Computed values

Formula; Space group; System; Functional; Remark; Result
AuNi8PdSn2; P-1; at 7.5 GPa; PBEsol; -; density of states within about 0.4 eV of the Fermi level 1.224 states/eV per atom
C4MoNbSi2; P3m1; -; PBEsol; without LO-TO splitting; highest zone-center phonon frequency 756 cm⁻¹
Mg2TaO3; Immm; on the lattice of Mg2VO3; HSE06; doubtful: a missing or small moment may come from starting with too little spin, or none; calculated band gap 0.00 eV
Al3CuPt3; R3m; -; WC; -; calculated band gap 0.00 eV